Computed values

Calculations on a Zn atom (bonded to 4 O; 2.41 Å from the defect) at interstitial H (charge -1; as a hydroxyl; nearest metals Zn at 2.4 Å, Zn at 2.5 Å, Zn at 2.5 Å, Zn at 2.5 Å and In at 3.1 Å) in amorphous In-Zn oxide (In:Zn = 1:2) with LAK on r2SCAN geometries (remark: such values missed their lab check; a learned potential made the glass; it may ionize in a larger cell; metals trap two of the electrons, and in HSE06 such forms are almost never as stable as charge +1; includes a lasting rearrangement of the glass) yield a ⁶⁷Zn quadrupolar coupling constant C_Q of -19.2 MHz.
Calculations on the etch step COF2(g) → COF (on 1 Ge) + F (on 1 Ge) (COF2 breaking its C-F bond) on pristine Ge(100) in the p(2×2) asymmetric-dimer structure (lateral cell size: 1.28 nm²) with rev-vdW-DF2//r2SCAN+rVV10 (remark: not checked against measurements; the adsorbed state is a chemically bound adduct; the path starts from an adduct) yield a reactant adsorption energy (negative if bound) of -0.44 eV.
Calculations on the gas-phase reaction Y(Me-amd)3 → Y(Me-amd)2 + Me-amd (Me-amd: N,N'-dimethylacetamidinato) with a collision-limit estimate on r2SCAN-D4//PBE0-D3(BJ) (remark: not checked against measurements) yield a log10 of the upper limit to the high-pressure-limit rate constant (s⁻¹) at 200 °C of -28.9, a log10 of the upper limit to the high-pressure-limit rate constant (s⁻¹) at 300 °C of -20.3 and a log10 of the upper limit to the high-pressure-limit rate constant (s⁻¹) at 400 °C of -14.2.
With LAK on r2SCAN geometries, we obtain for an O atom (bonded to 1 In and 2 Ga; 3.74 Å from the defect) at interstitial H (charge +1; as a hydroxyl; nearest metals Ga at 2.4 Å, Ga at 2.5 Å, Ga at 2.6 Å, In at 2.8 Å and Ga at 2.8 Å) in amorphous In-Ga oxide (In:Ga = 1:5) (remark: such values missed their lab check; a learned potential made the glass) a C_Q(¹⁷O) of 4.72 MHz.
With HSE06 on r2SCAN geometries, we obtain for an O atom (neighbours Ga at 1.86 Å (which has 3 O), Ga at 1.99 Å (6 O), In at 2.11 Å (6 O), In at 2.57 Å (5 O); 2.87 Å from the defect) at an O vacancy with one H 2.0 Å away (charge 0; as H on metal; the missing O was bonded to 2 Ga and 1 Zn; the metals nearest to the vacant site are Ga at 1.6 Å, Zn at 2.1 Å, Ga at 2.3 Å, Ga at 3.1 Å and Zn at 3.1 Å) in a-InGaZnO (In:Ga:Zn = 1:2:1) (remark: a learned potential made the glass; this form is never the stable one in HSE06) a spin-up minus spin-down s-electron count in the atomic PAW sphere of 0.005 electrons and an α minus β p-electron population in the atom's PAW sphere of 0.056 electrons.
With rev-vdW-DF2, we obtain for the reaction ZrF4* → ZrF3* + F* on Si-terminated ZrSi2(021) (axes c < a < b) (remark: this method puts whole depositions too far uphill) a ΔE of reaction with adsorbates at infinite separation of -0.19 eV.
With optB88-vdW//rev-vdW-DF2, we obtain for the decomposition of surface-bound CH3CHCH2 to surface-bound CH2CHCH2 and H on Ir(211) with 7.3 coadsorbed CO per nm² (periodic surface cell of 1.09 square nanometres) (remark: the same calculation in rev-vdW-DF2 missed its lab check on clean surfaces' barriers; the layer has a lower arrangement that the search missed; the barrier may be too high, as the path starts above the reactants' lowest state; the layer rearranges into a higher form than its reference, and a lower one may exist) an E_TS(covered) − E_TS(clean), both relative to the gas phase of 0.71 eV.
Calculations on a shorted capacitor of tetragonal (P4mm) KNbO3 (001) between Ru-ended RuAl(001) electrodes (16 cation planes thick, ending in NbO2 below and KO above, CsCl-type RuAl strained to fit the film, abrupt single-domain model, polarized away from the top interface, planes counted from the interface that the polarization points away from) with r2SCAN+rVV10 (remark: not checked against measurements; the electrode is strained by up to 5.8%) yield an average cation charge from Bader analysis in cation layer 1 of 0.78 e, an average cation charge from Bader analysis in cation layer 2 of 2.82 e, an average cation charge from Bader analysis in cation layer 3 of 0.83 e, an average cation charge from Bader analysis in cation layer 4 of 2.85 e, an average cation charge from Bader analysis in cation layer 5 of 0.83 e and an average cation charge from Bader analysis in cation layer 6 of 2.86 e.